First-principles data

* tetragonal Nb4CoGe (P4/mcc): GGA-PBEsol G 104 GPa, Young's modulus of elasticity 265 GPa
* orthorhombic Hg2CdTe3 (Imm2): r2SCAN+rVV10 G 13 GPa, Young's modulus of elasticity 36 GPa
* monoclinic CsTe4 (P21/c): r²SCAN G 7 GPa, Young's modulus of elasticity 17 GPa
* orthorhombic TaPt (Pmma): r²SCAN G 113 GPa, Young's modulus of elasticity 297 GPa
* tetragonal Ca2TiO4 (P4122): r²SCAN G 42 GPa, Young's modulus of elasticity 113 GPa
* Na5Gd4Si4O16F (I-4): r²SCAN G 50 GPa, Young's modulus of elasticity 130 GPa
* tetragonal ordered Mg0.25Zn0.75Se (I-42m): r2SCAN+rVV10 G 25 GPa, Young's modulus of elasticity 67 GPa
* cubic Ba5Rh6O18 (Im-3): r²SCAN G 53 GPa, Young's modulus of elasticity 137 GPa